Computed values

Ta2Br [C2/m] / r2SCAN / average Br-site bond length (12 nearest neighbors): 3.074 Å